{"formula": "monoclinic GaLa2N3", "sg": "C2/c", "case": "temperature: 300", "xc": "Boltzmann equation in r2SCAN", "lattice thermal conductivity (κ_xx + κ_yy + κ_zz)/3 at 300 K in r2SCAN [W/(m K)]": 2.71, "lowest directional κ_L at 300 K (r2SCAN, phonon BTE) [W/(m K)]": 2.60, "max-to-min anisotropy ratio of the phonon thermal conductivity at 300 K from r²SCAN BTE calculations": 1.10, "average frequency-normalised phonon linewidth at 300 K (Boltzmann transport, r2SCAN) [%]": 2.85, "relative coherence contribution to the lattice thermal conductivity at 300 K (BTE, r2SCAN) [%]": 16.17}